Ga₂NAs in P3m1, Asᵢ× center, supercell of 36 atoms by LDA → density of states within about 0.4 eV of the Fermi energy 0.192 states/eV per atom
Se in Pm-3m, I_Se center, substituted fraction x = 1/64 by SCAN → density of states within about 0.4 eV of the Fermi energy 0.504 states/eV per atom